First-principles data

| Compound | Space group | Functional | Result |
|---|---|---|---|
| VSbS3 | Pnma, no. 62 | r2SCAN+rVV10 | mean V Bader volume 9.7 Å³; mean Sb Bader volume 21.6 Å³; mean S Bader volume 23.8 Å³ |
| HfNb3C4 | Cmmm, no. 65 | r2SCAN | mean Hf Bader volume 10.7 Å³; mean Nb Bader volume 11.0 Å³; mean C Bader volume 12.1 Å³ |
| YPd2In3 | Immm, no. 71 | r2SCAN | mean Y Bader volume 15.9 Å³; mean Pd Bader volume 23.0 Å³; mean In Bader volume 22.4 Å³ |
| RbGeON | Pca2_1, no. 29 | r2SCAN | mean Rb Bader volume 24.0 Å³; mean Ge Bader volume 8.7 Å³; mean O Bader volume 16.9 Å³; mean N Bader volume 15.2 Å³ |
| Zr3Au2Ga4 | C2/m, no. 12 | r2SCAN | mean Zr Bader volume 15.3 Å³; mean Au Bader volume 23.6 Å³; mean Ga Bader volume 17.4 Å³ |
| wurtzite aluminum monophosphide | P6_3mc, no. 186 | r2SCAN | mean Al Bader volume 6.3 Å³; mean P Bader volume 34.8 Å³ |
| SrZn13 | Fm-3c, no. 226 | r2SCAN | mean Sr Bader volume 19.4 Å³; mean Zn Bader volume 15.5 Å³ |
| Cu2MnSb | P4/mmm, no. 123 | r2SCAN | mean Cu Bader volume 13.5 Å³; mean Mn Bader volume 12.2 Å³; mean Sb Bader volume 21.5 Å³ |
| Tl2SiTe3 | P-1, no. 2 | r2SCAN+rVV10 | mean Tl Bader volume 32.7 Å³; mean Si Bader volume 15.6 Å³; mean Te Bader volume 40.8 Å³ |
| Cs2Pt3Se4 | Fmmm, no. 69 | r2SCAN+rVV10 | mean Cs Bader volume 36.2 Å³; mean Pt Bader volume 22.6 Å³; mean Se Bader volume 29.1 Å³ |
| Ca2MnPuO6 | R-3, no. 148 | r2SCAN+U | mean Ca Bader volume 12.1 Å³; mean Mn Bader volume 6.8 Å³; mean Pu Bader volume 15.6 Å³; mean O Bader volume 13.3 Å³ |
| Sr3Pd2O5 | Immm, no. 71 | r2SCAN | mean Sr Bader volume 16.1 Å³; mean Pd Bader volume 16.4 Å³; mean O Bader volume 13.2 Å³ |